{"formula": "monoclinic CdMgZn4Te6", "sg": "Cm, #8", "xc": "SevenNet-l3i5+D3(BJ) (machine-learned potential)", "cell volume per atom [Å³ per atom]": 30}
{"formula": "monoclinic Zr2GaSe4", "sg": "P2/m, #10", "xc": "PBEsol", "cell volume per atom [Å³ per atom]": 25}
{"formula": "orthorhombic TiMoAl4", "sg": "Imma, #74", "xc": "r²SCAN", "cell volume per atom [Å³ per atom]": 15}
{"formula": "Pt8Ge", "sg": "I4/mmm", "xc": "r²SCAN", "cell volume per atom [Å³ per atom]": 15}
{"formula": "cubic Ta3MoC4", "sg": "Pm-3m, #221", "xc": "LDA", "cell volume per atom [Å³ per atom]": 11}
{"formula": "orthorhombic Na2C2PN", "sg": "Pmm2, #25", "xc": "r²SCAN", "cell volume per atom [Å³ per atom]": 19}
{"formula": "Ga2Se5", "sg": "C2/m", "xc": "LDA", "cell volume per atom [Å³ per atom]": 23}
{"formula": "rhombohedral Cd2Zn2S3Te", "sg": "R3m, #160", "xc": "r²SCAN", "cell volume per atom [Å³ per atom]": 24}
{"formula": "triclinic CdHg4SeTe4", "sg": "P1, #1", "xc": "PET-MAD-S 1.6 (machine-learned potential)", "cell volume per atom [Å³ per atom]": 34}
{"formula": "monoclinic Zr2CoSi2", "sg": "C2/m, #12", "xc": "PBEsol", "cell volume per atom [Å³ per atom]": 16}
{"formula": "monoclinic Hg4S3Se", "sg": "Pm, #6", "xc": "r²SCAN", "cell volume per atom [Å³ per atom]": 27}
{"formula": "rhombohedral Hf3SnS8", "sg": "R-3m, #166", "xc": "PBEsol", "cell volume per atom [Å³ per atom]": 22}
{"formula": "hexagonal Y3PtIn5", "sg": "P-62m, #189", "xc": "PET-OMat-S (machine-learned potential)", "cell volume per atom [Å³ per atom]": 24}
{"formula": "tetragonal Ru3Mo3Ni2", "sg": "P4mm, #99", "xc": "PBEsol", "cell volume per atom [Å³ per atom]": 13}
{"formula": "orthorhombic ZrNbTiGe2", "sg": "Cmmm, #65", "xc": "PBEsol", "cell volume per atom [Å³ per atom]": 17}
{"formula": "tetragonal K2CdSnS4", "sg": "I-4, #82", "xc": "PET-OMAD-S (machine-learned potential)", "cell volume per atom [Å³ per atom]": 28}
{"formula": "TaW2Mo4", "sg": "Cm", "xc": "r²SCAN", "cell volume per atom [Å³ per atom]": 16}
{"formula": "HfWS4", "sg": "P21", "xc": "PET-OMat-S+D3(BJ) (machine-learned potential)", "cell volume per atom [Å³ per atom]": 17}
{"formula": "monoclinic B4PAs2Sb", "sg": "Cm, #8", "xc": "PBEsol", "cell volume per atom [Å³ per atom]": 14}
{"formula": "monoclinic PdSiS3", "sg": "C2/m, #12", "xc": "r2SCAN+rVV10", "cell volume per atom [Å³ per atom]": 21}
{"formula": "FrGaS2", "sg": "C2/c", "xc": "HSE06", "cell volume per atom [Å³ per atom]": 33}
{"formula": "monoclinic LuNbO4", "sg": "P2/c, #13", "xc": "MACE-MPA-0 (machine-learned potential)", "cell volume per atom [Å³ per atom]": 12}
{"formula": "triclinic Ag4Zn4AlGa3Te12", "sg": "P1, #1", "xc": "r²SCAN", "cell volume per atom [Å³ per atom]": 30}
{"formula": "TiPdSi", "sg": "Pnma", "xc": "r²SCAN", "cell volume per atom [Å³ per atom]": 15}
{"formula": "K2Pd3Te4", "sg": "Fmmm", "xc": "PBEsol+SOC", "cell volume per atom [Å³ per atom]": 29}
{"formula": "CeNiSi4", "sg": "Cmcm", "xc": "PBEsol", "cell volume per atom [Å³ per atom]": 16}
{"formula": "hexagonal ZrCoZn", "sg": "P-62m, #189", "xc": "PBEsol", "cell volume per atom [Å³ per atom]": 15}
{"formula": "PdPtNi3GeSi3", "sg": "Pm", "xc": "PBEsol", "cell volume per atom [Å³ per atom]": 13}
{"formula": "monoclinic PdNb2Te5Se", "sg": "Cm, #8", "xc": "r2SCAN+rVV10", "cell volume per atom [Å³ per atom]": 27}
{"formula": "cubic Cs3IrH6", "sg": "Fm-3m, #225", "xc": "r2SCAN+D3(BJ)+SOC", "cell volume per atom [Å³ per atom]": 18}
{"formula": "BaIr", "sg": "P63/mmc", "xc": "PBEsol", "cell volume per atom [Å³ per atom]": 29}
{"formula": "tetragonal FeRh4AuGa2", "sg": "P4/mmm, #123", "xc": "HSE12s", "remark": "doubtful: it relaxed to a cell whose proportions differ from the given one's by over 8%", "cell volume per atom [Å³ per atom]": 14}